r2SCAN+rVV10 with HSE06 band edges predicts that Li on Cd's site in CaAl2Si2-type BaCd2As2 (P-3m1) (in the growth that favours it most) has a formation energy with Fermi level in mid gap of -0.13 eV.
r2SCAN with HSE06 band edges predicts that cadmium-site lithium in CdBe2Se3 (Fdd2) (in the growth that favours it most) (remark: further charges may be stable) has a formation energy with Fermi level in mid gap of -0.55 eV.